DFT results

With DFT-r2SCAN, we obtain for Mn1 Nb2 Pt4 V1 (Cmmm) a net magnetization of 0.47 μB/atom. Calculations on S1 Se1 Zn2 (R3m) (+2% (0001) biaxial strain, out-of-plane dimension fixed) with DFT-HSE06 yield a calculated smallest valence-to-conduction band gap at the same k-point of 2.507 eV.